| Crystal | Space group | Method | Real part of the dielectric function at 633 nm | Imaginary permittivity ε″ at 633 nm |
|---|---|---|---|---|
| LaZn2 | P6/mmm | r2SCAN | -6.9 | 16 |
| Ca2Rh3PdSb4 | P-4m2 | r2SCAN | -4.2 | 8.2 |
| Hf4PS5 | C2/m | r2SCAN | 3.7 | 11 |
| SrCu2P4 | I4/mmm | r2SCAN | 5.7 | 6.9 |
| SrY4Zn5 | P4/mmm | r2SCAN | 0.74 | 17 |
| Ta2MnRu | P4/mmm | r2SCAN | 18 | 27 |
| TaPd4Cu | C2/m | r2SCAN | 5.4 | 29 |
| HfB12 | Fm-3m | r2SCAN | -2.0 | 2.9 |
| SrZn2Si2 | I4/mmm | r2SCAN | 11 | 24 |
| Hf5Sn3S | P63/mcm | r2SCAN | 6.9 | 20 |
| MoMnAl2 | P4mm | r2SCAN | 22 | 30 |
| CaY2 | P-3m1 | r2SCAN | -4.6 | 14 |
| RhIrO4 | Cmmm | r2SCAN | 3.1 | 5.1 |
| TbPuPBr2 | P3m1 | r2SCAN+rVV10 | 3.5 | 2.3 |
| YMnCoC2 | I-4m2 | r2SCAN | 1.1 | 17 |
| Mg2NbPd3 | P4/mmm | r2SCAN | -11 | 16 |
| Mg4Ni2GaAl | P-6m2 | r2SCAN | -3.7 | 20 |
| Sc3NbNi8 | R3m | r2SCAN | -17 | 24 |
| SrLaAu2 | P4/mmm | r2SCAN | -8.0 | 11 |
| MgRh2Ir | Imm2 | r2SCAN | -9.7 | 33 |
| Ca2AuAs2 | C2/m | r2SCAN | 10 | 14 |
| Sc2TiRh3 | P4/mmm | r2SCAN | -1.4 | 12 |
| BaAuIn2Si | I4mm | r2SCAN | 6.3 | 27 |
| K2Ag | P6/mmm | r2SCAN | -5.2 | 10 |